First-principles data

| Compound | Symmetry | Functional | Remark | Formation energy [eV per atom] |
|---|---|---|---|---|
| FeRh₄ZnIn₂ | P4/mmm, #123 | LDA | doubtful: it includes the strain energy of another functional's geometry | -0.3 |
| NiSiSe | Pca2₁, #29 | r²SCAN | - | -0.3 |
| BaIrAs₂ | Cmcm, #63 | PET-OMat-S (machine-learned potential) | - | -0.7 |
| BaCaZn | C2/m, #12 | PET-MAD-S 1.6 (machine-learned potential) | - | -0.1 |